Formula; Space group; Method; Remark; Alloy formation enthalpy from the Cm parent compounds KBiSSe and KSbSSe [meV/atom]
K4Bi3SbS4Se4; Cm, #8; r2SCAN0; doubtful: it includes the strain energy of another functional's geometry; 1.461